According to HSE06 on r2SCAN geometries, a Zn atom (bonded to 4 O; 3.70 Å from the defect) at an O vacancy (charge +2; the missing O was bonded to 2 In and 2 Zn; nearest metals Zn at 1.9 Å, Zn at 2.3 Å, In at 2.3 Å, In at 3.0 Å and Zn at 3.3 Å) in low-density a-InGaZnO4 model with ρ = 4.75 g·cm⁻³ (remark: such values missed their lab check; a learned potential made the glass; the structure isn't a minimum in HSE06; includes a lasting rearrangement of the glass) has a ⁶⁷Zn NQCC (C_Q) of 24.6 MHz.